Simulation summary

| formula | symmetry | theory | result |
|---|---|---|---|
| rhombohedral VCo3Cu | R-3m, #166 | r2SCAN | energy of formation 0.0 eV per atom |
| tetragonal NaTaPd6 | P4/mmm, #123 | the RPA on formation and cohesion (on r2SCAN's orbitals) | formation energy by the RPA -0.34 eV per atom; cohesive energy by the RPA 4.15 eV per atom |